Calculated properties

With DFT-r2SCAN, we obtain for the 121Sb Mössbauer spectrum of HfTi2Ni4Sb4 in I-42m an average Mössbauer isomer shift (IS) referenced to InSb of 2.29 mm/s.